DFT-r2SCAN predicts that the zinc ruthenium oxide ZnRu2O5 [Cc, monoclinic] has a formation energy per atom of -1.22 eV/atom. r2SCAN+rVV10 predicts that the barium copper zirconium nitride Ba2CuZrN3 [P4/nmm, tetragonal] has a formation energy per atom of -1.09 eV/atom. r2SCAN+U predicts that CoFeSc2GaO7 [Pmma] has a formation energy per atom of -2.65 eV/atom. DFT-r2SCAN predicts that V2TiGa2Mg10O20 [P1, triclinic] (no spin) has a formation energy per atom of -2.76 eV/atom.